[PBEsol] SiO2 (amorphous, surface OH: 4.1 nm⁻²), band of the Si-O stretch of OH bonded to Si (mixed with the motion of the slab's own bonds; the lower in wavenumber of 2 such; 4 modes per cell) at the reacting site before the step O-H* + SiMe3(OEt) → O-SiMe2(OEt)* + CH4, 1.5 nm² cell (remark: not checked against measurements; one small patch, and a learned potential made the glass; rough, from few k-points): IR intensity per cell summed over both in-plane directions = 580 km/mol